Calculated properties

* half-Heusler TiPtGe (F-43m), +3% biaxial strain in the (110) plane, other dimensions held: N12-SX computed E_gap 1.5 eV
* Ba2 Ge3 Rh2 Si3 (C2), -2.25% uniaxial strain along [001], other dimensions held: BEEF-vdW computed E_gap 0.0 eV
* Ca2C3 (C2/m): DFT (r2SCAN) computed E_gap 1.3 eV
* barium silver tin sulfide BaAg2SnS4 (I222), -1.2% uniaxial strain along [010]: B1WC computed E_gap 1.4 eV [expt.: unstrained BaAg2SnS4 (orthorhombic, I222): band gap 1.88 eV (single crystal)]
* Hf1 S3 Te1 Zr1 (P3m1), -0.75% biaxial strain in the (0001) plane: rVV10 computed E_gap 0.0 eV
* FeNi2ZnN (P4/mmm): HSE12s (remark: doubtful) computed E_gap 0.0 eV
* D022 TaNi3 (I4/mmm), -3.6% biaxial strain in the (001) plane: hybrid DFT (HSE06) computed E_gap 0.0 eV
* magnesium scandium vanadium nitride MgScV2N (P4/mmm): hybrid DFT (HSE06) computed E_gap 0.0 eV
* Se2 Si1 (I-42d), +3.6% biaxial strain in the (001) plane, other dimensions held: DFT (r2SCAN) computed E_gap 2.9 eV [expt.: unstrained Se2 Si1 (phase not stated): band gap 2.4 eV]
* PdPtZn10 (C2/m): AM05 computed E_gap 0.0 eV
* NaPSe2 (R3m): hybrid DFT (HSE06) computed E_gap 0.8 eV
* C2 Ga1 Sb1 Sc4 (P-6m2): DFT (r2SCAN) computed E_gap 0.0 eV